We ran LDA on As2B3InN2 [Imm2] and found that its ΔE_f is 0.2 eV/atom.